DFT results

cobalt thallium indium oxide (Co₃TlInO₈) [Cm] / r2SCAN+rVV10 / magnetic moment per atom 0.08 μB/atom
Ir₃Se₂Te₄ [C2/m], (1 1 0) face, 11.6 Å film / r2SCAN / density of states within about 0.2 eV of the Fermi energy 0.327 states/eV per atom
Pd-Ag-Sn compound PdAg₄Sn [C2/m], (0 1 0) face, 8.5 Å film / HSE06 / work function Φ 4.42 eV
Hf2InN [R3m] / PET-OMat-S (machine-learned potential) / volume 17.0 A^3/atom
TiAl (titanium aluminide) [Pmma], titanium-site zirconium (ZrTi) (next to 6 Al and 6 Ti), 1 in 16 / r2SCAN / substitution energy 0.30 eV
Mg₂SiGeP₂As₂ [C2] / HSE06 / calculated density 3.318 g cm⁻³ / average nearest-neighbor distance 2.364 Å / a-axis length 8.233 Å / b-axis lattice constant 10.64 Å / c-axis length 5.790 Å / lattice parameter β (conventional cell) 134.5 deg
double perovskite NaLa₂IrO₆, neutral lithium at an interstitial site (Liᵢ), 40-atom cell, from the pure elements / r2SCAN+D3(BJ) (remark: doubtful: it includes the strain energy of another functional's geometry) / defect formation enthalpy ΔHf -1.43 eV
BaCaHgBi2 [Cmc21] / HSE06 (remark: doubtful: it includes the strain energy of another functional's geometry) / ΔEf -0.83 eV per atom